DFT results

amorphous InGaZnO4 with 6.9 OH per nm², reaction O-H* + O-BCl2* → (O)2BCl* + HCl (later ligand exchange; following O-H* + BCl3 → O-BCl2* + HCl; the grafted B is bonded to one O and one OH of the surface), 1.16 nm² cell; r2SCAN+rVV10 (remark: not checked against measurements; one patch of a glass that a learned potential made); energy of desorption of the gaseous product: 0.54 eV
Si(100)-(2×1), with one Cl on each dimer atom, etch step (*Si)GeCl3 + Cl(g) → *Si• + GeCl4(g) (Cl• breaking the last Ge-Si back bond, from the Ge side; once the site has reacted with 2 Cl2; Ge in place of the reacting Si atom), 1.18 nm² cell; rev-vdW-DF2//r2SCAN+rVV10 (remark: not checked against measurements; includes the strain of a crowded layer; its electronic state is in doubt); ΔE_des of the gaseous product: 0.31 eV